* BaSrAt4 in P-3m1, 1 + 1 superlattice: r²SCAN+rVV10 hole effective mass m_h* harmonically averaged over directions 0.691 m₀
* ZnSnAsP in P-4, 2 + 2 superlattice: DFT-HSE06 hole effective mass m_h* harmonically averaged over directions 0.152 m₀
* trigonal Cs₂Al₂BiAsH₂ in P3m1, 1:1 superlattice: HISS hole effective mass m_h* harmonically averaged over directions 0.198 m₀
* tetragonal ordered CdS₀.₅Se₀.₂₅Te₀.₂₅ in I4̄: revTPSS hole effective mass m_h* harmonically averaged over directions 0.248 m₀
* Ti2Ru3Bi2 in R3m: BLYP hole effective mass m_h* harmonically averaged over directions 0.691 m₀
* CaC2-type barium peroxide: DFT-r2SCAN (remark: doubtful: two programs disagree under PBEsol) hole effective mass m_h* harmonically averaged over directions 2.868 m₀
* tetragonal ordered Rb₀.₅K₀.₅BaP in P4̄m2, 1:1 superlattice: vdW-DF-cx hole effective mass m_h* harmonically averaged over directions 1.169 m₀
* Zn2Cd2S2SeTe in C2, 1 + 1 superlattice: revTPSS hole effective mass m_h* harmonically averaged over directions 0.276 m₀